Simulation summary

We ran DFT-r2SCAN on the (010) facet of monoclinic Sr2GeS4 (space group P21/m, no. 11) and found that its surface formation energy is 0.4 J/m^2. We ran DFT-r2SCAN on the (10-1) surface of Hf5ZrC5 (space group Cm) and found that its surface formation energy is 2.0 J/m^2. We ran DFT-PBEsol on the (201) facet of tetragonal Nb5Ba2O9 (space group P4/mmm, no. 123) and found that its surface formation energy is 1.5 J/m^2. When the (221) facet of orthorhombic Ni4YSi (space group Cmmm, no. 65) (no spin) is calculated with DFT-r2SCAN, the surface formation energy is 2.0 J/m^2. When the (211) facet of Ir2Cd2O7 pyrochlore is calculated with r²SCAN+rVV10, the surface formation energy is 1.8 J/m^2. We ran DFT-r2SCAN on the (041) facet of orthorhombic Co5Fe2Ti (space group Pbam, no. 55) and found that its surface formation energy is 2.4 J/m^2. We ran DFT-r2SCAN on the (100) facet of orthorhombic Fe3Mn5 (space group Cmmm, no. 65) and found that its surface formation energy is 2.1 J/m^2. We ran DFT-r2SCAN on the (100) facet of monoclinic Hf3Sr2S8 (space group C2/m, no. 12) and found that its surface formation energy is 0.3 J/m^2. When the (014) facet of lakargiite (calcium zirconium oxide) is calculated with r²SCAN+U, the surface formation energy is 1.4 J/m^2. We ran DFT-r2SCAN on the (111) facet of cubic Sn7Pb (space group P-43m, no. 215) and found that its surface formation energy is 0.7 J/m^2. We ran DFT-r2SCAN on the (01-11) facet of δ-Al3Pd2 and found that its surface formation energy is 1.4 J/m^2. When the (210) surface of Ni2SiO4 (space group Fd-3m) is calculated with r²SCAN+U+rVV10 (remark: may be polar), the surface formation energy is 2.1 J/m^2. We ran r²SCAN+rVV10 on the (0001) facet of hexagonal ZnPtBa2 (space group P63/mmc, no. 194) and found that its surface formation energy is 0.3 J/m^2. We ran r²SCAN+rVV10 on the (001) facet of tetragonal GaHg2AgTe4 (space group I-42m, no. 121) and found that its surface formation energy is 0.2 J/m^2. When the (010) facet of orthorhombic CdKAsO4 (space group Pnma, no. 62) is calculated with DFT-r2SCAN, the surface formation energy is 0.7 J/m^2. When the (01-12) surface of Sr3Ga2O6 (space group R-3c) is calculated with DFT-r2SCAN (remark: may be polar), the surface formation energy is 1.2 J/m^2. When the (100) facet of cubic PdTb16P15 (space group Im-3m, no. 229) is calculated with DFT-r2SCAN, the surface formation energy is 0.8 J/m^2. We ran DFT-r2SCAN on the (013) facet of orthorhombic CuNbSi (space group Pnma, no. 62) and found that its surface formation energy is 2.2 J/m^2. When the (001) facet of tetragonal AlAg2Pd2 (space group I4/mmm, no. 139) is calculated with DFT-r2SCAN, the surface formation energy is 1.0 J/m^2. We ran r²SCAN+rVV10 on the (11-20) facet of 8H-zinc(II) sulfide and found that its surface formation energy is 0.7 J/m^2. When the (10-10) facet of trigonal Al7La2 (space group P-3m1, no. 164) is calculated with DFT-r2SCAN, the surface formation energy is 1.0 J/m^2. We ran DFT-r2SCAN on the (331) facet of cubic pyrochlore cadmium pyroniobate (remark: may be polar) and found that its surface formation energy is 1.3 J/m^2. We ran DFT-r2SCAN on the (110) facet of cubic Rh3La4 (space group I-43d, no. 220) and found that its surface formation energy is 0.9 J/m^2. When the (201) facet of monoclinic Al15InCu16Se16S16 (space group C2, no. 5) is calculated with DFT-r2SCAN, the surface formation energy is 0.5 J/m^2. We ran DFT-r2SCAN on the (30-31) facet of hexagonal CoTc3 (space group P63/mmc, no. 194) and found that its surface formation energy is 3.0 J/m^2. When the (001) facet of triclinic Sc6La17SrO36 (space group P1, no. 1) is calculated with DFT-r2SCAN, the surface formation energy is 1.0 J/m^2. When the (10-12) surface of GeSiTe3 (space group P-31m) is calculated with r²SCAN+rVV10, the surface formation energy is 0.3 J/m^2. When the (10-11) surface of Sc4InN3 (space group P63/mmc) is calculated with r²SCAN+rVV10, the surface formation energy is 1.8 J/m^2. When the (10-12) surface of Y5Ge3 (space group P63/mcm) is calculated with DFT-r2SCAN, the surface formation energy is 1.2 J/m^2. When the (001) surface of Ho2InSe (space group P4/nmm) is calculated with DFT-r2SCAN, the surface formation energy is 0.5 J/m^2. We ran DFT-r2SCAN on the (22-3) surface of CuSi15B8P8 (space group C2) and found that its surface formation energy is 1.5 J/m^2. We ran DFT-r2SCAN on the (01-15) surface of Cs2GeTe3O12 (space group R-3m) (remark: may be polar) and found that its surface formation energy is 1.1 J/m^2.